Simulation summary

Cs2BaNpO5 in Immm | r2SCAN meta-GGA | DOS effective mass md* of the conduction band: 6.2 m₀ | NC (300 K): 3.9e+20 cm^-3 | energy separation to the next conduction band of the same spin: 0.01 eV | valence-band density-of-states effective mass: 26 m₀ | effective density of states at the valence band edge at 300 K: 3.3e+21 cm^-3 | ΔE to next VB (same spin): 0.59 eV
trigonal Ru2W3V4 in P-3m1, No. 164 | r2SCAN meta-GGA | 450 nm reflectance: 61 % | 550 nm reflectance: 62 % | 633 nm reflectance: 60 % | 650 nm reflectance: 59 %
hexagonal Zn2Rh3Ca in P6/mmm, No. 191 | r2SCAN meta-GGA | EFG tensor eigenvalue Vzz for Ca: 0.11 ×10²¹ V/m² | EFG asymmetry parameter η at the Ca site: 0.00 | Ca NQCC (absolute value): 0.110 MHz | position of the highest-frequency peak in the calcium NQR spectrum: 0.024 MHz | EFG tensor eigenvalue Vzz for Rh: 7.09 ×10²¹ V/m² | EFG asymmetry parameter η at the Rh site: 0.54
orthorhombic Ru10Mo3Sc3B4 in Amm2, No. 38 | r2SCAN meta-GGA | formation enthalpy: -0.48 eV per atom